At the DFT-r2SCAN level, SiO2 (P3121) (α-quartz structure, in biaxial tension in (10-10), equal strains in the plane, free along its normal) shows a mean in-plane true stress (at 0.8% biaxial strain) of 0.83 GPa, a mean in-plane true stress (at 2% biaxial strain) of 2.03 GPa, a mean in-plane true stress (at 4% biaxial strain) of 4.23 GPa, a mean in-plane true stress (at 4.5% biaxial strain) of 4.81 GPa, a mean in-plane true stress (at 5% biaxial strain) of 5.42 GPa and a mean in-plane true stress (at 6% biaxial strain) of 7.21 GPa.